Calculated properties

At the HSE06 ΔSCF on r2SCAN geometries level, an O atom (neighbours Ga at 1.84 Å (which has 4 O), Zn at 1.96 Å (4 O), In at 2.15 Å (5 O)) in underdense amorphous InGaZnO4 of density 5.53 g/cm³ (defect-free, quenched sample 4) (remark: not checked against measurements; a learned potential made the glass) shows an O 1s core-level binding energy shift relative to the O average in the defect-free film of -0.40 eV.